## C8H4N2S2 [P2_1/c]
r2SCAN+D3(BJ) results
softest optical mode frequency at q = 0 (negative if unstable): 35.73 cm-1

## C2H4N4 [P2_1/c], under 1.5 GPa pressure
rVV10 results
softest optical mode frequency at q = 0 (negative if unstable): 38.18 cm-1

## Cd2HgS2Se [I4mm]
MACE-MPA-0 (machine-learned potential) results
softest optical mode frequency at q = 0 (negative if unstable): 32.39 cm-1

## PbCoIrMn [F-43m]
HSE06 results
softest optical mode frequency at q = 0 (negative if unstable): 133.7 cm-1